When an Ir (001)/rock salt-structured KBr (001) stack is calculated with r²SCAN+rVV10, the interfacial distance is 2.61 angstrom.

When a Pt (001)/baryte-structured BaSO4 (001) stack is calculated with r²SCAN+rVV10, the interfacial distance is 2.24 angstrom.

When Cr(110) on ZnO(10−10) (wurtzite structure) is calculated with r²SCAN+rVV10, the interfacial distance is 1.20 angstrom.

We ran r²SCAN+rVV10 on Os(0001) on NaTaO3(120) (orthorhombic perovskite structure) and found that its interfacial distance is 1.58 angstrom.

We ran r²SCAN+rVV10 on Pd(111) on WO3(−101) (monoclinic tungsten trioxide structure) and found that its interfacial distance is 1.80 angstrom.

We ran r²SCAN+rVV10 on a Hf (0001)/bismite-structured Bi2O3 (010) stack (remark: the interface didn't stay intact) and found that its interfacial distance is 0.91 angstrom.

When a Ru (0001)/fluorite-structured BaF2 (110) stack is calculated with r²SCAN+rVV10, the interfacial distance is 2.18 angstrom.

We ran r²SCAN+rVV10 on Ag(001) on SnO2(110) (rutile structure) and found that its interfacial distance is 1.83 angstrom.

When a Ni (001)/HfO2 (101) (tetragonal zirconia type) stack is calculated with r²SCAN+rVV10, the interfacial distance is 1.55 angstrom.

When a Ce (001)/β-YF3-structured YF3 (001) stack is calculated with r²SCAN+rVV10, the interfacial distance is 2.06 angstrom.

We ran r²SCAN+rVV10 on TiN(001) on NaF(001) (rock salt structure) and found that its interfacial distance is 2.37 angstrom.

We ran r²SCAN+rVV10 on an Y (0001)/lithiophosphate-structured Li3PO4 (010) stack and found that its interfacial distance is 2.63 angstrom.

We ran r²SCAN+rVV10 on K(110) on ThO2(111) (fluorite structure) and found that its interfacial distance is 2.90 angstrom.

We ran r²SCAN+rVV10 on Cu(001) on BaSO4(100) (baryte structure) and found that its interfacial distance is 1.69 angstrom.

We ran r²SCAN+rVV10 on an Al (001)/wurtzite-structured BeO (10−10) stack and found that its interfacial distance is 2.32 angstrom.

When a Sr (111)/fluorite-structured CaF2 (111) stack is calculated with r²SCAN+rVV10, the interfacial distance is 2.43 angstrom.

When a Re (0001)/BaO-terminated cubic perovskite-structured BaSnO3 (001) stack is calculated with r²SCAN+rVV10 (remark: the interface didn't stay intact), the interfacial distance is 2.22 angstrom.

When a Nb (110)/MnP-structured NiGe (210) stack is calculated with r²SCAN+rVV10, the interfacial distance is 1.89 angstrom.

We ran r²SCAN+rVV10 on an Ir (111)/rock salt-structured HfN (001) stack and found that its interfacial distance is 2.37 angstrom.

We ran r²SCAN+rVV10 on a TiAl (101)/Pb-terminated tetragonal perovskite-structured PbTiO3 (100) stack and found that its interfacial distance is 2.45 angstrom.

When a Pt (111)/sinoite-structured Si2N2O (010) stack is calculated with r²SCAN+rVV10, the interfacial distance is 1.94 angstrom.

When a Pd (111)/orthorhombic perovskite-structured LaInO3 (100) stack is calculated with r²SCAN+rVV10, the interfacial distance is 1.91 angstrom.

We ran r²SCAN+rVV10 on a Pd (001)/spinel-structured MgGa2O4 (001) stack and found that its interfacial distance is 2.22 angstrom.

When Ru(0001) on BaO-ended BaSnO3(001) (cubic perovskite structure) is calculated with r²SCAN+rVV10, the interfacial distance is 2.53 angstrom.

We ran r²SCAN+rVV10 on a Mg (0001)/fluorite-structured CoSi2 (111) stack and found that its interfacial distance is 1.96 angstrom.

When a RuAl (110)/rhombohedral perovskite-structured LaAlO3 (10−10) stack is calculated with r²SCAN+rVV10, the interfacial distance is 1.53 angstrom.

When a Pt (111)/fluorite-structured SrF2 (111) stack is calculated with r²SCAN+rVV10, the interfacial distance is 2.53 angstrom.

When an Au (001)/Sr-terminated orthorhombic perovskite-structured SrHfO3 (010) stack is calculated with r²SCAN+rVV10, the interfacial distance is 2.61 angstrom.

When a Cu (111)/ilmenite-structured ZnTiO3 (10−14) stack is calculated with r²SCAN+rVV10, the interfacial distance is 1.48 angstrom.

When Pd(111) on SrO(110) (rock salt structure) is calculated with r²SCAN+rVV10, the interfacial distance is 2.37 angstrom.

We ran r²SCAN+rVV10 on an Ir (111)/rhombohedral trifluoride-structured AlF3 (01−12) stack and found that its interfacial distance is 2.29 angstrom.

We ran r²SCAN+rVV10 on an Ir (111)/Ga2O3 (010) (β-gallia type) stack and found that its interfacial distance is 2.04 angstrom.